Calculated properties

Compound  Symmetry  System  Method  Remark  Result  lab value
Pt3Te2Se4  Cm, no. 8  -  LDA  -  electronic DOS in a window of about ±0.4 eV centered on the Fermi energy 0.339 states/eV per atom  -
HgPbF6  R-3, no. 148  -  r2SCAN  -  frequency of the lowest Γ-point optical mode (negative values denote imaginary frequencies) 67.31 1/cm  -
Ir2RhAl3  Cmmm  +2% biaxial strain in the (001) plane, other dimensions held  r2SCAN  -  avg. NN distance rNN 2.619 Å; minimum distance from Ir to its nearest neighbors 2.621 Å; first-shell Ir bond distance (max.) 2.630 Å  -
YInAl2N4  I-4  +3% biaxial strain in the (001) plane  r2SCAN  -  cell length a 4.992 Å; lattice parameter c 8.509 Å; density 4.914 g/cc; avg. NN distance rNN 1.986 Å; minimum distance from Y to its nearest neighbors 2.267 Å; first-shell Y bond distance (max.) 2.267 Å  -
Mg2CdN2  I4/mmm, no. 139  -  PET-OMat-S (machine-learned potential)  without LO-TO splitting  highest Γ-point phonon frequency 610 1/cm  -
GaNbO4  Pnc2, no. 30  -  RPA@r²SCAN  -  total-energy difference E − E_C2/m 8.68 meV per atom  -
Sc2ZrN  Immm, no. 71  -  BEEF-vdW  -  electronic DOS in a window of about ±0.2 eV centered on the Fermi energy 0.916 states/eV per atom; mean carrier speed at the Fermi energy 2.664 10⁵ m/s  -
ZrTiPbO2  Cmcm, no. 63  -  PBEsol  -  frequency of the lowest Γ-point optical mode (negative values denote imaginary frequencies) 72.62 1/cm  -
Mg3HgTe4  P-43m, no. 215  +1.5% [001] uniaxial strain  PBEsol  -  frequency of the lowest Γ-point optical mode (negative values denote imaginary frequencies) 30.54 1/cm  -
InB4P4Sb  I-4, no. 82  -  PBEsol  -  directionally averaged hole effective mass (harmonic mean) 0.451 mₑ; G_VRH 96.89 GPa; modulus of elasticity (Hill average) 231.7 GPa; C11 235.9 GPa; C12 59.01 GPa  -
Zr3W  Immm, no. 71  lattice parameters set to Ta3W values  HSE06  -  electronic DOS in a window of about ±0.2 eV centered on the Fermi energy 0.894 states/eV per atom; mean carrier speed at the Fermi energy 4.842 10⁵ m/s  -
Y3Ru2Au  P4/mmm  -  HSE06  -  V/N 20.6 Å³/atom  -
LaFBr2  P63/mmc  -1.5% uniaxial strain along [11-20]  r²SCAN+rVV10  -  V/N 26.6 Å³/atom  -
BeZn2STeSe  C2, no. 5  -  PBEsol  -  static dielectric constant ε0 10.1  -
V2BC  Amm2, no. 38  -  PET-MAD-S 1.6 (machine-learned potential)  -  frequency of the lowest Γ-point optical mode (negative values denote imaginary frequencies) 284.5 1/cm  -
ScTi4Cu  P4/mmm, no. 123  -  MS0  -  electronic DOS in a window of about ±0.2 eV centered on the Fermi energy 0.807 states/eV per atom  -
zircon-type LuVO4  I4_1/amd, no. 141  +1.2% [001] uniaxial strain  DD-r²SCANH  -  computed minimum vertical band gap 5.404 eV  unstrained LuVO4 (I41/amd): band gap = 3.8 eV (single crystal)
ZnGeN2  I-42d, no. 122  biaxial ε∥ = -0.5%, (001) plane  LDA  -  computed Eg 1.88 eV  unstrained ZnGeN2 (orthorhombic, Pna21): band gap = 3.3 eV (direct)
BaSrMo2O8  Pm, no. 6  biaxial ε∥ = +1.6%, (100) plane  HSE06  -  first-shell Mo bond distance (max.) 1.788 Å; strain component in the direction normal to (100) -1.849 %  -
Al3P2As  P3m1  +0.75% biaxial strain in the (0001) plane  PET-OMat-S (machine-learned potential)  -  V/N 22.0 Å³/atom  -
Au  Fm-3m, no. 225  +1.5% [111] uniaxial strain  r2SCAN  -  cell length a 4.126 Å; density 18.63 g/cc; avg. NN distance rNN 2.897 Å; minimum distance from Au to its nearest neighbors 2.897 Å; first-shell Au bond distance (max.) 2.938 Å  unstrained Au (fcc, Fm-3m): a = 4.08 Å; unstrained Au (native gold, Fm-3m): density = 19.3 g/cm³
InCl2Br  C2/m  +4.5% shear strain between [010] and [001]  HSE06+D3  without LO-TO splitting  highest Γ-point phonon frequency 280 1/cm  -
SnGe2Si2  Imm2, no. 44  -  PET-MAD-S 1.6 (machine-learned potential)  -  ΘD (elastic) 335.9 K  -
InAlPSb  R3m, no. 160  lattice parameters set to GaAlPSb values  LDA  -  computed Eg 0.00 eV  -
Hf2TiN3  I4/mmm, no. 139  -  r2SCAN  -  ρ0λ along c 19.70 10⁻¹⁶ Ω m²  -
BaRh2Zn  R-3m, no. 166  -  rev-vdW-DF2  -  V/N 23.4 Å³/atom  -
KLiMgO2  C2/m, no. 12  -  MACE-MPA-0 (machine-learned potential)  without LO-TO splitting  highest Γ-point phonon frequency 567 1/cm  -
BaSr2CaS4  Cmmm, no. 65  -  r²SCAN+D3(BJ)+SOC  doubtful  electron band mass 0.43 mₑ  -
Au4Ag  I4/mmm  -  PBEsol  -  V/N 16.9 Å³/atom  -
CaMgZnAl  F-43m, no. 216  pressure: 4.5 GPa  HSE06  -  frequency of the lowest Γ-point optical mode (negative values denote imaginary frequencies) 133.3 1/cm  -
Ca3As2  P-3m1  -  PBEsol  -  cell length a 4.846 Å; lattice parameter c 6.668 Å; density 3.307 g/cc; avg. NN distance rNN 2.941 Å  Ca3As2 (phase not stated): density = 3.031 g/cm³ (298 K)
Ta2O5  Cmmm  +2.4% biaxial strain in the (010) plane, other dimensions held  PBEsol  without LO-TO splitting  highest Γ-point phonon frequency 804 1/cm  -